Simulation summary

Formula; Symmetry; Case; Method; Formation energy [eV per atom]; measured
monoclinic lithium nitride (LiN₃); C2/m; -; r²SCAN+D4; -0.20; formation enthalpy 10.8 kJ/mol (298 K)
orthorhombic Ca-Cu-Cd-Zn compound CaCu₂CdZn₂; Cmmm; -; r2SCAN; -0.20; -
monoclinic barium silver copper telluride (BaAg₂CuTe₃); Pm; -; r2SCAN; -0.56; -
monoclinic ZrTe₃Cl₆; P2; -; HSE06+D3; -1.15; -
monoclinic rubidium lithium tin oxide (RbLiSnO₂); C2/m; -; rev-vdW-DF2; -1.65; -
orthorhombic ScOF; Imma; -; HSE06; -3.83; -
orthorhombic LiGa₂Te₂Cl₃; Imm2; -; r2SCAN; -1.10; -
tetragonal potassium thallium fluoride (KTl₂F₃); I4/mmm; -; r²SCAN+rVV10; -2.21; -
orthorhombic Cu₂OF₂; Ibam; -; r2SCAN; -1.40; -
tetragonal Sc-Pt-Au compound Sc₂PtAu; P4/mmm; -; r2SCAN; -1.08; -
monoclinic tantalum niobium selenide (TaNbSe₆); P2₁/m; -; r²SCAN+rVV10; -0.78; -
rhombohedral PbGeTe₂; R3m; -; r²SCAN+rVV10; -0.23; -
trigonal lithium hafnium fluoride (Li₂HfF₆); P-31m; -; rev-vdW-DF2; -3.57; -
K4P2S6; C2/m; -; r2SCAN; -1.09; -
rhombohedral cesium rhenium sulfide (Cs₂Re₂S₅); R-3c; -; r²SCAN+rVV10; -0.95; -
trigonal mercury tantalum fluoride (Hg₃TaF₆); P-31m; -; r²SCAN+rVV10; -2.43; -
tetragonal barium copper arsenide (BaCu₂As₄); I4/mmm; ISPIN = 1; r2SCAN; -0.40; -
tetragonal SCl₂; P-42₁m; -; r²SCAN+rVV10; -0.20; -
cubic lithium uranium oxide (Li₃UO₄); Pm-3m; -; r²SCAN+U; -2.56; -
orthorhombic lithium gallium fluoride (LiGaF₄); Cmmm; ISPIN = 1; r2SCAN; -3.00; -
triclinic yttrium gold chloride (YAuCl₆); P1; ISPIN = 1; r²SCAN+D4; -1.56; -
rhombohedral lithium hydride (Li₄H₃); R3m; -; rev-vdW-DF2; -0.36; -
hexagonal sodium zinc antimonide (NaZnSb); P6₃mc; -; r²SCAN+rVV10; -0.40; -
AgBiPo2; R-3m; -; r²SCAN+rVV10; -0.06; -
orthorhombic V-Sn compound V₃Sn; Cmcm; -; r2SCAN; -0.10; V3Sn (cubic, Pm-3n): formation enthalpy -66.9 kJ/mol (298 K)
rhombohedral potassium sodium chloride (KNaCl₂); R-3m; -; r²SCAN+rVV10; -2.20; -
tetragonal ThCuGeP; P4/nmm; -; r2SCAN; -0.82; -
tetragonal potassium zinc hydride (K₃ZnH₅); I4/mcm; -; r²SCAN+rVV10; -0.33; -
SrB2C6; Fmm2; -; r2SCAN; -0.23; -
tetragonal calcium nickel phosphide (CaNi₂P₄); I4/mmm; -; r2SCAN; -0.69; -
tetragonal barium aluminum germanide (BaAl₆Ge₂); P4/mmm; -; PBEsol; -0.17; -
Pr3Al5O12; Ia-3d; -; r2SCAN; -3.47; -